First-principles data

Formula; Symmetry; System; Method; Result
ordered Ga₀.₂₅Al₀.₇₅; C2/m; -; BEEF-vdW; "density of states within about 0.2 eV of the Fermi energy 0.406 states/eV per atom; mean carrier speed at the Fermi energy 12.36 10⁵ m/s"
HfTi₂ZrN₄; P3m1; -; PBEsol; "density of states within about 0.2 eV of the Fermi energy 0.331 states/eV per atom; Hill-averaged shear modulus GH 149.0 GPa; Young's modulus (Voigt–Reuss–Hill average) 378.7 GPa; stiffness matrix element C11 527.1 GPa; stiffness matrix element C12 148.8 GPa; stiffness matrix element C13 134.7 GPa"
Nb₂W₃Al; R-3m; -; HSE06; density of states within about 0.2 eV of the Fermi energy 0.440 states/eV per atom
Zn₂Sc₆O; Fm-3m; at the lattice parameters of Mg₂Sc₆O; PBEsol; density of states within about 0.2 eV of the Fermi energy 0.908 states/eV per atom
WRh7; Fm-3m; -; WC; density of states within about 0.2 eV of the Fermi energy 0.933 states/eV per atom
CaIr₂B₂; Fddd; at the lattice parameters of SrIr₂B₂; HSE12s; density of states within about 0.2 eV of the Fermi energy 0.109 states/eV per atom
Co₂Al₂Si; P-3m1; uniaxial strain ε = -2% along [0001]; vdW-DF3-opt2; "density of states within about 0.2 eV of the Fermi energy 0.605 states/eV per atom; ΔE vs. the undeformed cell 4.614 meV per atom; uniaxial tensile stress (negative in compression) -5.694 GPa"
Ti₂S₂SeTe; P3m1; -; r2SCAN+rVV10; density of states within about 0.2 eV of the Fermi energy 0.380 states/eV per atom
MgPt₂Ni; Cmmm; +6.75% shear, axes [010] and [100]; PBEsol; "density of states within about 0.2 eV of the Fermi energy 0.978 states/eV per atom; mean carrier speed at the Fermi energy 3.553 10⁵ m/s; largest on-site spin moment 0.000 μB; ΔE vs. the undeformed cell 21.96 meV per atom; tangential stress 7.522 GPa"
Sr2RuGa; R3m; at 3 GPa; r2SCAN; "density of states within about 0.2 eV of the Fermi energy 0.818 states/eV per atom; mean carrier speed at the Fermi energy 3.515 10⁵ m/s"
Ru₇Rh; P-6m2; -; BLYP; density of states within about 0.2 eV of the Fermi energy 0.846 states/eV per atom
MoSbBi; I4/mmm; (001) biaxial strain, ε = +0.5%; rVV10; "density of states within about 0.2 eV of the Fermi energy 0.583 states/eV per atom; ΔE vs. the undeformed cell 0.448 meV per atom; mean in-plane stress (negative in compression) 0.474 GPa"